SiHCl3 on hydroxylated α-quartz SiO2(0001) with 9.7 geminal (Q2) silanols per nm² (not dissociated, surface concentration 0.70E14 cm-2) was studied in r2SCAN+rVV10, where its nearest nonbonded approach of adsorbate Cl to surface Si equals 3.79 Å, its largest change in silicon-chlorine bond length on adsorption equals 0.005 Å and its largest change in silicon-hydrogen bond length on adsorption equals 0.000 Å.